Ni2 Rh1 Sc1 (No. 123) was studied in r²SCAN+rVV10, where its net magnetic moment equals 0.28 μB per atom.
Cs1 Cu3 Se2 (No. 164) was studied in DFT-r2SCAN (remark: doubtful: two programs disagree under PBEsol), where its lattice constant c equals 7.260 Å.
C1 Hf2 N1 Nb2 (No. 65) was studied in DFT-HSE06, where its formation energy equals -0.86 eV per atom.
B2 NiAl (Pm-3m) (+1% uniaxial strain along [110]) was studied in optB88-vdW, where its density of states within about 0.2 eV of the Fermi level equals 0.419 states/eV per atom, its mean Fermi velocity equals 7.018 10⁵ m/s, its energy relative to the unstrained cell equals 0.847 meV/atom and its uniaxial stress, positive in tension equals 2.093 GPa.
CuGaGe2O6 (R3) (on the lattice of CuGaSn2O6) was studied in DFT-r2SCAN, where its density of states within about 0.2 eV of the Fermi level equals 0.718 states/eV per atom.
Within DFT-HSE06, Gd3 O1 Zr1 (No. 115) (uniaxial [001] strain of -3%) is found to have a calculated band gap of 0.00 eV.
Within DFT-r2SCAN, Al1 In2 Sb3 (No. 44) is found to have a volume of 33.1 Å³ per atom.
Ta5V2 (R-3m) was studied in DFT (LDA), where its density of states within about 0.2 eV of the Fermi level equals 1.394 states/eV per atom.